Calculated properties

metathesis reaction Ti(CH3)Cl3 + AlCl3 → TiCl4 + Al(CH3)Cl2 in the gas phase | ωB97X-D3(BJ) | Ti-Cl distance (new bond, first product): 2.16 Å | Mayer bond order of the new Ti-Cl bond in the first product: 1.20 | net atomic charge of Ti in the first product by Hirshfeld partitioning: 0.42 e | new Al–C bond length in the second product: 1.93 Å | Al-C Mayer BO (bond formed, product 2): 1.13 | Al Hirshfeld charge (product 2): 0.56 e